{"compound": "gaseous FeF2(CO)3⁻", "system": "doublet, anion of: tricarbonyldifluoroiron", "method": "ωB97M-V//ωB97X-D3(BJ)", "remark": "the quartet is spin-contaminated, so the true gap may differ much; a ground state's spin is unsure", "ΔE_elec (quartet − doublet) [eV]": 0.12}
{"compound": "gaseous RhCl⁻", "system": "doublet, anion of: rhodium monochloride", "method": "ωB97M-V//ωB97X-D3(BJ)", "remark": "spin-contaminated", "ΔE_elec (quartet − doublet) [eV]": 0.23}
{"compound": "gaseous Hf(EtCp)(NMe2)⁻", "system": "doublet, anion of: (dimethylamido)(ethylcyclopentadienyl)hafnium", "method": "ωB97M-V//ωB97X-D3(BJ)", "ΔE_elec (quartet − doublet) [eV]": 0.60}
{"compound": "gaseous W(CO)2⁻", "system": "doublet, anion of: dicarbonyltungsten", "method": "PBE0-D3(BJ)//ωB97X-D3(BJ)", "ΔE_elec (quartet − doublet) [eV]": 0.22}
{"compound": "gaseous WCpH⁻", "system": "doublet, anion of: (cyclopentadienyl)hydridotungsten", "method": "ωB97M-V//ωB97X-D3(BJ)", "ΔE_elec (quartet − doublet) [eV]": 0.28}
{"compound": "gaseous NiF(dmap)⁺", "system": "doublet, cation of: (1-dimethylamino-2-propoxo)fluoronickel", "method": "r²SCAN-D4//ωB97X-D3(BJ)", "ΔE_elec (quartet − doublet) [eV]": 0.88}
{"compound": "gaseous RuO2Br2⁻", "system": "doublet, anion of: dibromodioxoruthenium", "method": "PBE0-D3(BJ)//ωB97X-D3(BJ)", "ΔE_elec (quartet − doublet) [eV]": 0.16}
{"compound": "gaseous RuO2F", "system": "name: fluorodioxoruthenium", "method": "B2GP-PLYP-D3(BJ)//ωB97X-D3(BJ)", "ΔE_elec (quartet − doublet) [eV]": 0.78}
{"compound": "gaseous CoCp(CO)(NH3)⁺", "system": "doublet, cation of: ammine(carbonyl)(cyclopentadienyl)cobalt", "method": "r²SCAN-D4//ωB97X-D3(BJ)", "ΔE_elec (quartet − doublet) [eV]": 1.02}
{"compound": "gaseous Ru(PhEt)⁺", "system": "doublet, cation of: (ethylbenzene)ruthenium", "method": "PBE0-D3(BJ)//ωB97X-D3(BJ)", "ΔE_elec (quartet − doublet) [eV]": 0.41}
{"compound": "gaseous Rh(NMe2)⁻", "system": "doublet, anion of: (dimethylamido)rhodium", "method": "r²SCAN-D4//ωB97X-D3(BJ)", "ΔE_elec (quartet − doublet) [eV]": 0.12}
{"compound": "gaseous RhH2Cl⁺", "system": "doublet, rearranged, cation of: chlorodihydridorhodium", "method": "B2GP-PLYP-D3(BJ)//ωB97X-D3(BJ)", "remark": "a ground state's spin is unsure; spin-contaminated", "ΔE_elec (quartet − doublet) [eV]": -0.05}
{"compound": "gaseous BiBr⁻", "system": "doublet, anion of: bismuth monobromide", "method": "r²SCAN-D4//ωB97X-D3(BJ)", "ΔE_elec (quartet − doublet) [eV]": 0.04}
{"compound": "gaseous Mo(PF3)2⁻", "system": "doublet, anion of: bis(trifluorophosphine)molybdenum", "method": "B2GP-PLYP-D3(BJ)//ωB97X-D3(BJ)", "ΔE_elec (quartet − doublet) [eV]": 0.46}
{"compound": "gaseous Nb(NtBu)(NEt2)⁻", "system": "doublet, anion of: (tert-butylimido)(diethylamido)niobium", "method": "r²SCAN-D4//ωB97X-D3(BJ)", "remark": "a ground state's spin is unsure", "ΔE_elec (quartet − doublet) [eV]": -0.10}
{"compound": "gaseous RuHCl3⁺", "system": "doublet, rearranged, cation of: trichlorohydridoruthenium", "method": "PBE0-D3(BJ)//ωB97X-D3(BJ)", "remark": "a ground state's spin is unsure", "ΔE_elec (quartet − doublet) [eV]": 0.01}
{"compound": "gaseous ReBr5⁺", "system": "doublet, cation of: rhenium pentabromide", "method": "PBE0-D3(BJ)//ωB97X-D3(BJ)", "ΔE_elec (quartet − doublet) [eV]": 0.35}
{"compound": "gaseous ZrHF⁻", "system": "doublet, anion of: fluorohydridozirconium", "method": "r²SCAN-D4//ωB97X-D3(BJ)", "ΔE_elec (quartet − doublet) [eV]": 0.10}
{"compound": "gaseous Ru(C2H4)⁻", "system": "doublet, anion of: (ethylene)ruthenium", "method": "r²SCAN-D4//ωB97X-D3(BJ)", "ΔE_elec (quartet − doublet) [eV]": 0.17}
{"compound": "gaseous RuO⁺", "system": "doublet, cation of: ruthenium monoxide", "method": "B2GP-PLYP-D3(BJ)//ωB97X-D3(BJ)", "remark": "a ground state's spin is unsure", "ΔE_elec (quartet − doublet) [eV]": 0.03}
{"compound": "gaseous Mo(PF3)3⁺", "system": "doublet, cation of: tris(trifluorophosphine)molybdenum", "method": "PBE0-D3(BJ)//ωB97X-D3(BJ)", "ΔE_elec (quartet − doublet) [eV]": 0.22}
{"compound": "gaseous CoMe(CO)2⁺", "system": "doublet, cation of: dicarbonyl(methyl)cobalt", "method": "B2GP-PLYP-D3(BJ)//ωB97X-D3(BJ)", "remark": "a ground state's spin is unsure; spin-contaminated", "ΔE_elec (quartet − doublet) [eV]": 0.51}
{"compound": "gaseous TaCl(NH2)", "system": "name: amidochlorotantalum", "method": "B2GP-PLYP-D3(BJ)//ωB97X-D3(BJ)", "remark": "a ground state's spin is unsure", "ΔE_elec (quartet − doublet) [eV]": 0.00}
{"compound": "gaseous W(C6H6)⁻", "system": "doublet, anion of: (benzene)tungsten", "method": "ωB97M-V//ωB97X-D3(BJ)", "remark": "a ground state's spin is unsure", "ΔE_elec (quartet − doublet) [eV]": 0.13}
{"compound": "gaseous Zr(MeCp)(OMe)⁻", "system": "doublet, anion of: methoxo(methylcyclopentadienyl)zirconium", "method": "r²SCAN-D4//ωB97X-D3(BJ)", "remark": "a ground state's spin is unsure", "ΔE_elec (quartet − doublet) [eV]": 0.00}
{"compound": "gaseous MoO(acac)", "system": "name: (acetylacetonato)oxomolybdenum", "method": "ωB97M-V//ωB97X-D3(BJ)", "remark": "a ground state's spin is unsure", "ΔE_elec (quartet − doublet) [eV]": 0.12}
{"compound": "gaseous IrOCl⁻", "system": "doublet, anion of: chlorooxoiridium", "method": "ωB97M-V//ωB97X-D3(BJ)", "remark": "a ground state's spin is unsure", "ΔE_elec (quartet − doublet) [eV]": 0.08}
{"compound": "gaseous Ta(NEtMe)3⁻", "system": "doublet, anion of: tris(ethylmethylamido)tantalum", "method": "r²SCAN-D4//ωB97X-D3(BJ)", "remark": "the ion is at best metastable", "ΔE_elec (quartet − doublet) [eV]": 0.31}
{"compound": "gaseous CoBr(CO)3⁺", "system": "doublet, cation of: bromotricarbonylcobalt", "method": "r²SCAN-D4//ωB97X-D3(BJ)", "remark": "a ground state's spin is unsure", "ΔE_elec (quartet − doublet) [eV]": 0.31}
{"compound": "gaseous RhI⁻", "system": "doublet, anion of: rhodium monoiodide", "method": "ωB97M-V//ωB97X-D3(BJ)", "ΔE_elec (quartet − doublet) [eV]": 0.35}
{"compound": "gaseous Ir(OMe)2", "system": "name: dimethoxoiridium", "method": "ωB97M-V//ωB97X-D3(BJ)", "remark": "a ground state's spin is unsure", "ΔE_elec (quartet − doublet) [eV]": 0.13}
{"compound": "gaseous Ti(SH)2⁻", "system": "doublet, anion of: bis(sulfanyl)titanium", "method": "r²SCAN-D4//ωB97X-D3(BJ)", "remark": "a ground state's spin is unsure", "ΔE_elec (quartet − doublet) [eV]": -0.05}